crystal & system & functional & distance from the I centre to the nearest ligand F atom [angstrom] & maximum I–F distance (central atom to ligand) [angstrom] & smallest F–I–F valence angle [degrees] & θ$_{max}$(F–I–F) [degrees] \\
\hline
gaseous IF7 & name: iodine heptafluoride & ωB97X-D3(BJ) & 1.811 & 1.870 & 72 & 180 \\